DFT (r2SCAN) run on β-VAg₃O₄, (213)-oriented surface (remark: perhaps lowered by a distortion) finished: surface energy = 0.41 J/m²
DFT (r2SCAN) run on triclinic Zr₆Bi₂O₁₅ (P1̄) finished: formation energy = -3.19 eV per atom
DFT (r2SCAN) run on rhombohedral Ni₄ZnO₈ (R3̄m), (0001)-oriented surface finished: work function = 4.68 eV
DFT (r2SCAN) run on monoclinic NiYF₅ (C2/c) finished: volume = 14.2 Å³ per atom
DFT (r2SCAN) run on rhombohedral InAlB₂O₆ (R32), neutral point defect V_O, oxygen-rich environment finished: formation energy = 5.61 eV
DFT (r2SCAN) run on tetragonal Ni₉SiTe₂ (P4mm) (remark: the magnetic order is undecided) finished: largest atomic moment = 0.85 μB, magnetisation = 0.15 T, size of the spin polarisation at Fermi level = 28 %, lead of parallel spins over the best other order = 2 meV per magnetic atom
r²SCAN+rVV10 run on monoclinic NaSn₆Ge₂₄MoTe₃₂ (Cm) (remark: with spin-orbit coupling) finished: energy above competing phases = 66 meV/atom
hybrid DFT (HSE06) run on orthorhombic Cs₂GeCl₄ (Fmm2) finished: calculated band gap = 2.77 eV
DFT (r2SCAN) run on Pt2Si3 (P63/mmc), element: Pt finished: surface energy of the lowest termination of the easiest face = 1.14 J/m², work function of the lowest termination of the easiest face = 4.97 eV, share of Pt in the easiest face as seen from above = 37 %
DFT (r2SCAN) run on hexagonal MoTa₆N₇ (P6̄2m), (112̄0)-oriented surface finished: surface energy = 2.56 J/m²
DFT (r2SCAN) run on hexagonal Cu₃As (P6₃cm) finished: net magnetic moment = 0.00 μB per atom
py-sc-fermi, on r²SCAN's energies with HSE06's band edges run on tetragonal ordered Mg₀.₅Zn₀.₅O (I4₁/amd), put: donor, on: cation, density: saturated, kelvin: 300, level: hse06-edges finished: log10 of the free electrons per cm³ at 300 K = 14.4, log10 of the dissolved donor atoms per cm³ = 18.3, Fermi level at 300 K, below the conduction-band bottom = 0.25 eV
DFT (r2SCAN) run on trigonal Au₁₄Ba₁₃Sb₁₄ (P3̄), (0001)-oriented surface finished: surface energy = 0.66 J/m²
r²SCAN+rVV10 run on Cs3RbTe (Pm-3m) finished: volume = 84.6 Å³ per atom
DFT (r2SCAN) run on CoNi7Si8 (P-1), (010) surface, no spin finished: work function = 4.69 eV
hybrid DFT (HSE06) run on K2S11 (C2) finished: calculated band gap = 2.45 eV